{"formula": "ordered NaTa0.5Nb0.5O3", "sg": "Amm2", "xc": "DFT (PBE)", "electron effective mass [electron masses]": 0.49}
{"formula": "cubic perovskite BaZrO3", "case": "+3% biaxial strain in the (001) plane, other dimensions held", "xc": "DFT (r2SCAN)", "electron effective mass [electron masses]": 0.54}